DFT results

Ca2Au2Pb (P4/mbm), geometry optimized at the r²SCAN level
functional: r2SCAN+SOC
G/A (ballistic) across (001): 0.422 ×10¹⁵ S/m²
G/A (ballistic) across (100): 0.346 ×10¹⁵ S/m²
G/A (ballistic) across (110): 0.333 ×10¹⁵ S/m²
G/A (ballistic) across (101): 0.454 ×10¹⁵ S/m²
G/A (ballistic) across (111): 0.455 ×10¹⁵ S/m²

am-InGaZnO4, Zn atom (bonded to 5 O; to 6 O without the defect; 2.43 Å from the defect) at an O vacancy (charge +2; the missing O was bonded to 2 In, 1 Ga and 1 Zn; nearest metals In at 2.3 Å, Zn at 2.4 Å, In at 2.5 Å, Ga at 2.8 Å and Zn at 3.3 Å)
functional: HSE06 on r2SCAN geometries
remark: such values missed their lab check; a learned potential made the glass
⁶⁷Zn quadrupolar coupling constant C_Q: 16.6 MHz

gaseous NClBr, name: bromochloronitrogen
functional: ωB97X-D3(BJ)
N–Cl interatomic distance: 1.674 Å
N–Br interatomic distance: 1.846 Å
Br–N–Cl interatomic angle: 111 degrees

otherwise adsorbate-free Si(001)-(2×1) capped by one monolayer of Ge, reaction SiH2* → Si* + H2(g) (elimination from an adsorbed fragment; the group's H leaves with one of its own H atoms) bridging neighbouring atoms of two dimers in one row (Ge and Ge), 2.36 nm² supercell
functional: transition-state theory on rev-vdW-DF2//r2SCAN+rVV10
remark: not checked against measurements; the reference surface relaxed to a lower form
log₁₀ of the first-order rate constant for barrier crossing at 400 °C, in s⁻¹: 0.6
log₁₀ of the first-order rate constant for barrier crossing at 600 °C, in s⁻¹: 3.6
log₁₀ of the first-order rate constant for barrier crossing at 800 °C, in s⁻¹: 5.5
log₁₀ of the first-order rate constant for barrier crossing at 1000 °C, in s⁻¹: 6.9

the first transition state in the aqueous cleavage of the Si-N bond of Si(NH2)(OH)2-NH2 (a cluster model of silicon nitride) by HF with H3O⁺, 3 further explicit waters, etchant at 1 mol/L, its parts already together, associative path; at this point: Si-O forms
functional: B3LYP-D4/C-PCM
interatomic distance r(Si-N) for the bond to the departing group: 1.846 Å
unsigned wavenumber of the imaginary mode: 70 1/cm
forming Si–O bond distance: 2.718 Å
entering group–reaction centre–leaving group angle: 168 degrees

reaction Ru(C6H6)(chd)* → Ru(cyclo[CCHCHCHCHCH])(chd)* + H* on Ru(0001) precovered with 7.5 H per nm², 1.59 nm² cell, chd: 1,3-cyclohexadiene
functional: harmonic transition-state theory on RPBE//rev-vdW-DF2
remark: may be too fast, as any rise to the separated fragments isn't counted; the reactant is unbound in this method, so this means little
decadic logarithm of the forward rate coefficient in s⁻¹ at 200 °C: 8.3
decadic logarithm of the forward rate coefficient in s⁻¹ at 300 °C: 9.1
decadic logarithm of the forward rate coefficient in s⁻¹ at 400 °C: 9.8

gaseous Rh(O)H, name: hydridooxorhodium
functional: binary-encounter-Bethe (BEB) theory on Hartree-Fock orbitals with an ωB97M-V threshold
remark: not checked against measurements; Hartree-Fock's electronic state may differ from DFT's
total electron-impact ionization cross section at 10 eV: 0.0866 Å²
total electron-impact ionization cross section at 12 eV: 0.348 Å²
total electron-impact ionization cross section at 15 eV: 1.09 Å²
total electron-impact ionization cross section at 20 eV: 2.55 Å²
total electron-impact ionization cross section at 30 eV: 4.60 Å²
total electron-impact ionization cross section at 50 eV: 6.34 Å²

amorphous In2O3, O atom (neighbours In at 2.15 Å (which has 6 O), In at 2.18 Å (5 O), In at 2.24 Å (4 O), In at 2.42 Å (5 O); 2.91 Å from the defect) at an O vacancy holding one H (charge +1; as H on metal; the missing O was bonded to 3 In; nearest metals In at 1.9 Å, In at 2.0 Å, In at 2.9 Å, In at 3.6 Å and In at 3.7 Å)
functional: r2SCAN meta-GGA
remark: such values missed their lab check; a learned potential made the glass; the sign means little, as η is near 1
¹⁷O quadrupolar coupling constant C_Q: 1.59 MHz
η_Q: 0.92

B4 ZnO, vacancy on the oxygen sublattice paired with a nitrogen dopant on an oxygen site (V_O–N_O), ground-state configuration along the migration path
functional: HSE06 hybrid DFT
remark: a rival form or path lies close; not checked against measurements
relaxation volume for q = +1, E_F at the VBM: 12.6 Å³
trace of the relaxation volume tensor for q = +1, E_F at the CBM: 15.2 Å³

4H-SiC (P63mc), iron interstitial (Fe_i), μ_tot(q = -1) = 1 μB, μ_tot(q = -2) = 0 μB
functional: HISS
offset ΔQ of the potential energy curve minima for charge states -1 and -2: 0.80 amu^½ Å
peak atomic displacement for the -1/-2 charge-state pair: 0.06 Å

gas-phase dissociation LuMe3⁺ → LuMe2 + CH3⁺
functional: ωB97M-V//ωB97X-D3(BJ)
remark: not checked against measurements
fragmentation energy at 0 K: 4.60 eV

the gas-phase dissociation VOF3⁻ → VOF2 + F⁻
functional: ωB97M-V//ωB97X-D3(BJ)
remark: not checked against measurements
fragmentation energy at 0 K: 4.37 eV

the gas-phase dissociative electron attachment e⁻ + MoH2F3 → MoHF3 + H⁻
functional: ωB97M-V//ωB97X-D3(BJ)
remark: not checked against measurements
E_th (thermochemical, 0 K): 0.96 eV

one Ag atom on free-standing pristine monolayer 1H-WSe2, where it lands, in a periodic sheet of 81 atoms
functional: r2SCAN+rVV10
HOMO energy relative to the vacuum level on the atom's side: -4.30 eV
LUMO energy relative to the vacuum level on the atom's side: -3.77 eV

interstitial hydrogen near the interface between amorphous Al2O3 and the underlying amorphous InGaZn4O7, 4.5 Å from interface 1 in a-Al2O3, bonded to 1 O for q = +1 and to 2 Al for q = -1
functional: HISS
remark: one site in one model; the same calculation in HSE06 missed its lab check
effective U for charge state 0: -3.62 eV

MgAl2O4 spinel (Fd-3m), chromium dopant on an aluminum site (Cr_Al)
functional: r2SCAN meta-GGA
r_min(Cr–O), charge state q = +1: 1.91 Å
off-centre displacement of the Cr atom at charge +1: 0.00 Å
r_min(Cr–O), charge state q = 0: 1.99 Å
off-centre displacement of the Cr atom at charge 0: 0.00 Å
r_min(Cr–O), charge state q = -1: 2.04 Å
off-centre displacement of the Cr atom at charge -1: 0.00 Å